## zinc-blende GaP (F-43m), O on P's site next to Si on Ga's site, charge -1, spin 1/2, about C1 symmetry, nucleus: P with 4 Ga at 2.35 to 2.57 Å, 2.57 Å from the atom with the most spin
DD-PBE0 on HSE06 geometries results
remark: this charge is never the stable one; the isotropic part lacks core polarization
isotropic ³¹P hyperfine coupling constant: 234 MHz
dipolar ³¹P hyperfine coupling T (A∥ = A_iso + 2T): 5.90 MHz

## (10-10) α-quartz SiO2 bearing 7.6 vicinal OH groups per nm², etch step (*O)SiF3 + HF(g) + NH3(g) → *OH + NH3(g) + SiF4(g) (HF breaking the last Si-O back bond, with NH3 as the proton's relay; once the site has reacted with 2 HF), simulation box with 1.31 nm² in-plane area
HSE06-D3(BJ)//r²SCAN+rVV10 with a ωB97M-V cluster correction results
remark: r2SCAN+rVV10 missed its lab check on barriers; a higher saddle may lie on the way
energy of the transition state with respect to the infinitely separated reactants: -0.18 eV
reverse activation energy relative to the adsorbed products: 0.86 eV

## hexagonal TaN (P-62m), Cd at an interstitial site
optB86b-vdW on r²SCAN geometries results
remark: not checked against measurements; may not be converged with the cell's size; it pushes an atom of N off its site
Cd defect formation energy (reference: elemental bulk Cd): 11.13 eV

## Cu(111) surface bearing a layer of atomic N, θ_N = 9.9 atoms/nm²
RPBE on rescaled rev-vdW-DF2 geometries results
remark: the same calculation in rev-vdW-DF2 missed its lab check on pure metals; the layer reconstructs the surface, and other reconstructions may be lower; metastable, as a structure with two adatoms bonded lies lower
mean adsorption energy per N atom, N taken from gaseous NH3 minus 3/2 H2, negative if exothermic: 3.00 eV

## a-ZrSiO4, one Ar atom
transition-state theory on r²SCAN on r²SCAN+rVV10 geometries results
remark: not checked against measurements; a learned potential made the glass; uncertain by an order of magnitude or more; a real film may be far more permeable
decadic logarithm of the gas permeability coefficient in mol/(m s Pa), low-concentration limit, 25 °C, median of 5 model cells: -63.0
decadic logarithm of the gas permeability coefficient in mol/(m s Pa), low-concentration limit, 200 °C, median of 5 model cells: -45.0
decadic logarithm of the gas permeability coefficient in mol/(m s Pa), low-concentration limit, 400 °C, median of 5 model cells: -35.9
decadic logarithm of the gas permeability coefficient in mol/(m s Pa), low-concentration limit, 900 °C, median of 5 model cells: -26.6

## m-ZrO2, Ti atom occupying a Zr lattice site neighboring a Hf atom occupying a Zr lattice site, charge -2, spin 1, about C1 symmetry, nucleus: O with 2 Zr at 1.98 to 2.08 Å and 1 Ti at 2.15 Å, 2.15 Å from the atom with the most spin
r²SCAN on HSE06 geometries results
¹⁷O quadrupole coupling constant: 0.30 MHz
net unpaired spin inside the atomic Voronoi polyhedron: 0.016 electrons

## cubic Si (Fd-3m), S substituting for Si at an undissociated 60° dislocation, Burgers vector 1/2⟨110⟩, line along ⟨110⟩, glide plane (111), core structure: glide set, with a 5/7 ring and its core atoms paired along the line, one defect per 15.4 Å of line
DFT-r2SCAN results
shortest interatomic distance to S at the core in charge state 0: 2.18 angstrom
Löwdin Q(S), core site, charge state 0: -0.19 e
distance of the lowest-energy site from the dislocation core centre, charge state 0: 0.9 angstrom
excess Voronoi volume of its most stable site in the clean dislocation core, for charge state 0: 2.6 %

## reaction Rh(acac)(cod)* → Rh(cyclo[CH2CH2CHCHCH2CHCHCH])(acac)* + H* on Rh(211) precovered with 4.5 Si per nm², 1.78 nm² cell, acac: acetylacetonate, cod: 1,5-cyclooctadiene
harmonic transition-state theory on r²SCAN+rVV10//rev-vdW-DF2 results
remark: the same calculation in rev-vdW-DF2 missed its lab check on clean surfaces' barriers; the slab's lower magnetic state isn't used; may be too fast, as any rise to the separated fragments isn't counted
log10 of the rate constant of the forward reaction in s⁻¹ at 200 °C: 3.9
log10 of the rate constant of the forward reaction in s⁻¹ at 300 °C: 5.5
log10 of the rate constant of the forward reaction in s⁻¹ at 400 °C: 6.6
base-10 logarithm of the reactive sticking coefficient at 300 °C: 0.0

## protonolysis reaction MoCl4(g) + PH3(g) → Mo(PH2)Cl3(g) + HCl(g)
ωB97M-V//ωB97X-D3(BJ) results
remark: this method missed its lab check on activation energies
TS enthalpy relative to isolated reactants (triplet surface, T = 298 K): 93.6 kJ mol⁻¹

## HI adsorbed on the mixed aluminum/scandium-terminated (111) face of Al3Sc already covered with 6.0 iodine atoms per square nanometer, slab area 1.16 × 10⁻¹⁴ cm² per cell
rev-vdW-DF2 results
net Bader charge of the adsorbate: -0.05 e
Δφ on adsorption: 0.22 eV
ω_max of the adsorbate (harmonic): 1962 1/cm

## amorphous phase of In-Ga-Zn-O with 10:1:1 cation stoichiometry, In atom (bonded to 5 O at 2.12 to 2.18 Å), quenched, defect-free, sample ID 6
r²SCAN with semicore states results
remark: such values missed their lab check, which had only other elements; a learned potential made the glass
¹¹⁵In quadrupolar coupling constant C_Q: 339 MHz

## CH3CHCH3* → CH3CHCH2* + H* on N/Ti-terminated TiN(100)
rev-vdW-DF2 results
remark: this method missed its lab check
activation energy from the adsorbed reactant: 1.22 eV

## bare Co(0001), band of the rock of CH3 bonded to C (mixed with the C-C stretch of CH3 bonded to C; one mode per cell) at the reacting site after the step EtSH → SEt* + H* (EtSH dissociates at a bond to H), 0.8 nm² cell
r²SCAN+rVV10 results
remark: not checked against measurements; the product may have lower forms
integrated IR absorption intensity per cell, polarised along the surface normal: 4.7 km/mol

## indium zinc oxide (amorphous, 5 In per 1 Zn), O atom (neighbours In at 2.05 Å (which has 5 O), In at 2.11 Å (6 O), In at 2.12 Å (6 O)), defect-free quenched configuration #1, spectral broadening 1 eV, measured ZnO peak used as the energy calibration standard
r²SCAN with a full core hole results
remark: such values missed their lab check; a learned potential made the glass
O K-edge onset energy (σ = 0.25 Mb): 531.31 eV
center of mass of the O K-edge XAS spectrum between 528 and 548 eV: 538.16 eV
energy position of peak 1 of 2 in the O K-edge X-ray absorption near-edge structure: 533.2 eV
O K-edge NEXAFS peak energy (2nd peak out of 2): 538.5 eV

## HfSiO4 (I41/amd), C on Hf's site
DD-RSH-CAM results
(−3/−2) defect level above the top of the valence band: 6.79 eV
(−3/−2) defect level below the bottom of the conduction band: 2.10 eV

## the reaction Al(acac)(CH3)2* → Al(CH3)2* + acac* on Al/Ru-terminated RuAl(110), acac: acetylacetonate
RPBE//rev-vdW-DF2 results
remark: this method puts whole depositions too far uphill
reaction energy at infinite separation of the adsorbed species: 0.40 eV

## cubic Y2O3, native O interstitial neighboring a Zr atom occupying an Y lattice site, charge +1, on the Y site with 6 O at 2.25 to 2.33 Å, atom: Zr with 7 O at 2.12 to 2.22 Å, part of the defect
r²SCAN ΔSCF results
remark: such values missed their lab check, which had only other elements
ΔEB(Zr 3d) relative to Zr_Y (q = +1): -0.11 eV
initial-state component of the Zr 3d XPS chemical shift, referenced to zirconium substituting for yttrium in the +1 charge state: -0.11 eV
final-state contribution to the Zr 3d core-level shift relative to Zr on the Y site in charge state +1: 0.00 eV

## gas-phase dissociative ionization e⁻ + CoCp(vtms) → Co(vtms) + Cp⁺ + 2 e⁻, vtms: vinyltrimethylsilane
ωB97M-V//ωB97X-D3(BJ) results
remark: not checked against measurements; a ground state's spin is unsure; spin-contaminated
Eth (thermochemical, 0 K): 12.38 eV

## SiBCN (amorphous, 8 at% H, model formula Si28B24N54C8H10), reaction Si-N + CH3OH → Si-OCH3 + H-N of one molecule with one Si-N bond, for cleavage of one 1.84 Å bond chosen for its low transition- and final-state energies, with attack on Si bound to 4 N and the leaving N bridging 3 Si at 108° and 129° to the cleaved bond
r²SCAN+rVV10 results
remark: the glass is a bond-switching model; this glass's gap and easiest reactions may be those of defects
zero-point energy correction to the pre-reaction complex energy (relative to the free gas and the empty glass): 0.08 eV
zero-point vibrational energy (ZPVE) correction to the saddle-point energy relative to the free molecule and the gas-free glass: 0.04 eV
zero-point contribution to the energy of reaction (referenced to the isolated molecule and pristine glass): 0.10 eV

## slab model of the tetragonal Hf0.5Zr0.5O2 (101) surface (P42/nmc, free-standing, 6 cation layers), indexed on a 3.6 × 3.6 × 5.2 Å cell, Hf and Zr in alternate planes, with 2 H2O taken up on each face, doped with 1 Si for Hf per 45 Å² cell, dopants in the second cation layer at the face with the higher vacuum level before doping
one-shot HSE06 on r²SCAN+rVV10 orbitals and geometries results
remark: not checked against measurements; sensitive to the arrangement of H; the k-mesh can miss a band edge
ionization energy of the face with the higher pre-doping vacuum level: 7.87 eV
IE at the face with the lower vacuum level in the undoped film: 7.58 eV
electron affinity at the face with the higher pre-doping vacuum level: 1.95 eV
EA at the face with the lower vacuum level prior to doping: 1.67 eV
calculated band gap Eg (counting any surface states): 5.91 eV

## gas-phase dissociative ionization e⁻ + BMe2(acac) → BMe(acac)⁺ + CH3 + 2 e⁻, acac: acetylacetonato
r²SCAN-D4//ωB97X-D3(BJ) results
remark: not checked against measurements
Eth (thermochemical, 0 K): 7.89 eV

## amorphous In-Ga oxide (In:Ga = 2:1), In atom (neighbours O at 2.11, 2.14, 2.22, 2.25, 2.28 and 2.29 Å; nearest metal Ga at 3.14 Å; 2.23 Å from the defect) at an O vacancy (charge +2; the missing O was bonded to 2 In and 1 Ga; nearest metals In at 2.2 Å, In at 2.2 Å, Ga at 2.9 Å, In at 3.1 Å and Ga at 3.2 Å)
DFT-r2SCAN results
remark: such values missed their lab check, which had only other elements; a learned potential made the glass
¹¹⁵In quadrupolar coupling constant C_Q: 189 MHz
asymmetry parameter η of the electric field gradient tensor: 0.73

## Pt(MeCp)Me3 adsorbed on bare Cu2O(111), coverage 0.81 × 10¹⁴ cm⁻², molecular state
r²SCAN+rVV10 results
remark: not checked against measurements; partly dissociated, with a bond stretched by over 18%
electronic adsorption energy ΔE_ads, exothermic negative: -1.68 eV

## the third intermediate in the aqueous cleavage of the Si-N bond of SiF3-NHSi(NH2)3 (a cluster model of silicon nitride) by HF with H3O⁺, 3 further explicit waters, etchant at 1 mol/L, its parts already together, associative path; at this point: adduct
ωB97M-V/SMD//B3LYP-D4 results
WBI of the Si–N bond to the leaving group: 0.42
IAO atomic charge at the Si centre: 1.98 e
IAO partial charge of the leaving nitrogen atom: -0.96 e
Wiberg bond order of the new Si–O bond: 0.42

## Re diffusion in bulk hcp Ru
RPBE results
remark: the same calculation in r2SCAN missed its lab check
energy of substitutional Re relative to the lowest-energy Re configuration there: 0.00 eV
energy difference between the substitutional Re–vacancy pair on Ru sites and the most stable state of Re there: 2.67 eV

## thermal ALD of Mo on Mo(111) from Mo(PhEt)2, then O2, then H2, doses: 10 Pa for 2 s then 100 Pa for 10 s then 100 Pa for 10 s, with 5 s purges, PhEt: ethylbenzene
a mean-field microkinetic model on RPBE//rev-vdW-DF2 (worse than guessing on published processes) results
remark: this model missed its lab check; the precursor already loosens a ligand as it lands; the model has no sink for the precursor's carbon, so any that stays limits growth; saturation is unsure, as dense layers rebuild the surface; no growth of Mo, with solid Mo4O11 favoured; that may be false, as this functional puts deposition too far uphill
net growth per cycle (GPC) of Mo at 100 °C: 0.00 atoms/nm²
net growth per cycle (GPC) of Mo at 200 °C: 0.00 atoms/nm²

## Si-O bond breaking by H3PO4(aq) plus H3O⁺(aq) in SiO2 modeled as a Si(OSiH3)(OH)2-OH cluster, 3 extra explicit H2O, [preassociated etchant] = 1 M, associative alternative to the lowest-energy path found
PBE0-D3(BJ)/SMD//B3LYP-D4 results
remark: this method missed its lab check
Gibbs free energy of activation ΔG‡ at 25 °C for the greatest climb from the reactants or any previously reached minimum: 67.8 kJ mol⁻¹

## interstitial oxygen near the interface between amorphous HfO2 and the underlying amorphous Al2O3, 4.9 Å deep in a-Al2O3 from interface 1, 2 Al + 1 O bonded in charge state 0, 3 Al bonded in charge state -2, EF = VBM of amorphous HfO2, O2-molecule chemical potential
DFT-r2SCAN results
remark: one site in one model; not converged with the cell's size; not checked against measurements
formation energy, charge state 0: 0.94 eV

## fluorinated monoclinic HfO2(-111), with 18.3 F per nm², one impact of a neutral 25 eV Xe atom, incident along the normal, on a line that passes 1.14 Å from F 1.0 Å above the top and 1.30 Å from Hf 0.5 Å below the top, slab at 0 K, depths below the host's highest atom, negative above it
r²SCAN molecular dynamics results
remark: one trajectory, not a mean
distance of the incident particle from the nearest target atom 66.1 fs into the simulation: 2.18 angstrom
distance of the incident particle from the nearest target atom 90.1 fs into the simulation: 2.55 angstrom
distance of the incident particle from the nearest target atom 165.1 fs into the simulation: 2.82 angstrom
distance of the incident particle from the nearest target atom 222.1 fs into the simulation: 2.80 angstrom
distance of the incident particle from the nearest target atom 249.1 fs into the simulation: 3.13 angstrom
distance of the incident particle from the nearest target atom 303.1 fs into the simulation: 3.87 angstrom

## reduced-density amorphous InGaZnO4 (ρ = 4.75 g cm⁻³), O atom (bonded to 2 Ga and 1 Zn; 2.86 Å from the defect) at an O vacancy (charge +2; the missing O was bonded to 2 In and 1 Ga; nearest metals Ga at 2.1 Å, In at 2.3 Å, In at 3.2 Å, In at 3.2 Å and Zn at 4.0 Å)
HSE06 on r²SCAN geometries results
remark: such values missed their lab check; a learned potential made the glass; includes a lasting rearrangement of the glass
¹⁷O quadrupolar coupling constant C_Q: 5.25 MHz

## β-Si3N4(0001) surface bearing 6.0 OH and 6.0 NH per square nanometer, ordered monolayer of the silanetriol C12H25F3O3Si (O-H* + R-Si(OH)3 → O-Si(OH)2R* + H2O, R = 12,12,12-trifluorododecyl), 2-molecule cell, 4 molecules/nm²
rev-vdW-DF2 results
remark: this kind of calculation missed its lab check; such changes were mostly too negative; the silanes aren't cross-linked
Φ_coated − Φ_uncoated (step in E_vac at zero band bending): 0.65 eV

## a single Pt adatom on bare ZrN(100)
transition-state theory on RPBE with r²SCAN+rVV10's prefactor results
remark: the same calculation in r2SCAN+rVV10 missed its lab check on barriers; the program warned about an electronic state
k_hop per path along the easiest direction (T = 25 °C): 3e+06 s⁻¹
k_hop per path along the easiest direction (T = 100 °C): 4.2e+07 s⁻¹
k_hop per path along the easiest direction (T = 250 °C): 8.3e+08 s⁻¹
k_hop per path along the easiest direction (T = 400 °C): 4.4e+09 s⁻¹